## AuPdSn (F-43m)
LDA results
remark: doubtful: the cell is unstable against strain in DFT
stiffness matrix element C11: 114.3 GPa
stiffness matrix element C12: 135.2 GPa
stiffness matrix element C44: -19.26 GPa